Calculated properties

## amorphous Al2O3 with 7.2 OH per nm², reaction SiH3Me → SiH2Me* + H* (SiH3Me = methylsilane), 1.11 nm² cell, gas at 10 Pa
transition-state theory on r²SCAN+rVV10 results
remark: this method missed its lab check on sticking probabilities; includes a surface proton's move; one patch of a glass that a learned potential made; the slab has a lower form; with estimated vibrations
log₁₀ of the Arrhenius prefactor for the surface reaction starting from the adsorbed state, in s⁻¹, at 250 °C: 10.5
log10 k_fwd (k_fwd in s⁻¹, adsorbed reactant) at 250 °C: 0.9

## amorphous SiO2 with 4.1 OH per nm², reaction RuCpEt(CO)2 → Ru(C5H5)Et(CO)* + CO (RuCpEt(CO)2 = dicarbonyl(cyclopentadienyl)(ethyl)ruthenium) at a full inhibitor layer of (dimethylamino)trimethylsilane (bound by SiMe3(NMe2) + H* → SiC3H9* + C2H7N; 2.8 per nm²), less one molecule per cell,, 1.45 nm² cell, gas at 10 Pa
transition-state theory on r²SCAN+rVV10 results
remark: not checked against measurements; one patch of a glass that a learned potential made; the slab has a lower form; with estimated vibrations
log₁₀ of the Arrhenius prefactor for the surface reaction starting from the adsorbed state, in s⁻¹, at 250 °C: 13.1
log10 k_fwd (k_fwd in s⁻¹, adsorbed reactant) at 250 °C: -9.3

## clean TiN(100) surface, reaction MoOCl4 → MoOCl3* + Cl* at a full inhibitor layer of aniline (bound by aniline → C6H6N* + ½ H2; 4.5 per nm²), supercell area 1.78 nm², p_gas = 10 Pa
transition-state theory on r²SCAN+rVV10 results
remark: not checked against measurements; an unconfirmed saddle; its electronic state is in doubt; the adsorbed precursor is ionized, so this holds only at about one per cell; the top may be a constrained point on the way into the layer; with estimated vibrations
log₁₀ of the Arrhenius prefactor for the surface reaction starting from the adsorbed state, in s⁻¹, at 400 °C: 10.9
log10 k_fwd (k_fwd in s⁻¹, adsorbed reactant) at 400 °C: 4.3

## bare (110) face of molybdenum, reaction Ru(EtCp)2 → Ru(EtCp)* + EtCp* (Ru(EtCp)2 = bis(ethylcyclopentadienyl)ruthenium) at a full inhibitor layer of butylphosphonic acid (bound by BuPO3H2 → PC4H10O3* + ½ H2; 5.9 per nm²), supercell area 1.54 nm², p_gas = 10 Pa
transition-state theory on r²SCAN+rVV10 results
remark: not checked against measurements; a structure isn't fully relaxed; a surface atom is drawn up, over an unknown barrier; from a constrained structure, not a true saddle; its electronic state is in doubt; with estimated vibrations
log₁₀ of the Arrhenius prefactor for the surface reaction starting from the adsorbed state, in s⁻¹, at 250 °C: 12.9
log10 k_fwd (k_fwd in s⁻¹, adsorbed reactant) at 250 °C: -76.1

## bare (0001) face of ruthenium, reaction Ru(dmbd)(CO)3 → C9H9O3Ru* + H* (by C-H scission; Ru(dmbd)(CO)3 = tricarbonyl(2,3-dimethylbutadiene)ruthenium) at a full inhibitor layer of butanal (bound by butanal → C4H7O* + ½ H2; 3.8 per nm²), supercell area 1.57 nm², p_gas = 10 Pa
transition-state theory on r²SCAN+rVV10 results
remark: not checked against measurements; an unconfirmed saddle; the inhibitors move aside, over an unknown barrier; with estimated vibrations
log₁₀ of the Arrhenius prefactor for the surface reaction starting from the adsorbed state, in s⁻¹, at 250 °C: 11.7
log10 k_fwd (k_fwd in s⁻¹, adsorbed reactant) at 250 °C: -2.9

## clean Si0.5Ge0.5(100)-p(2×2) with buckled dimers, reaction Si2H6 → SiH3* + SiH3*, supercell area 1.22 nm², p_gas = 10 Pa
transition-state theory on r²SCAN+rVV10 results
remark: this method missed its lab check on sticking probabilities; a lower path may exist; one random arrangement of the alloy; with estimated vibrations
log₁₀ of the Arrhenius prefactor for the surface reaction starting from the adsorbed state, in s⁻¹, at 250 °C: 11.3
log10 k_fwd (k_fwd in s⁻¹, adsorbed reactant) at 250 °C: 5.0

## amorphous Si3N4 with 4.3 NH2 and 4.3 NH per nm², reaction N-H* + Ru(PhEt)(Et-chd) → N-Ru(PhEt)(Et-chd·H)* (Ru(PhEt)(Et-chd) = (1-ethyl-1,4-cyclohexadiene)(ethylbenzene)ruthenium), 1.16 nm² cell, gas at 10 Pa
transition-state theory on r²SCAN+rVV10 results
remark: this method missed its lab check on sticking probabilities; a lower path may exist; crowded by its periodic images; its edge-sharing tetrahedra may be unusually reactive; one patch of a glass that a learned potential made; the slab has a lower form; with estimated vibrations
log₁₀ of the Arrhenius prefactor for the surface reaction starting from the adsorbed state, in s⁻¹, at 250 °C: 11.6
log10 k_fwd (k_fwd in s⁻¹, adsorbed reactant) at 250 °C: -4.6

## bare (111) face of copper, reaction SiMe2(nBu)(NMe2) → SiMe2(nBu)* + NMe2* (SiMe2(nBu)(NMe2) = butyl(dimethylamino)dimethylsilane), supercell area 1.48 nm², p_gas = 10 Pa
transition-state theory on r²SCAN+rVV10 results
remark: this method missed its lab check on sticking probabilities; with estimated vibrations
log₁₀ of the Arrhenius prefactor for the surface reaction starting from the adsorbed state, in s⁻¹, at 250 °C: 12.0
log10 k_fwd (k_fwd in s⁻¹, adsorbed reactant) at 250 °C: -5.4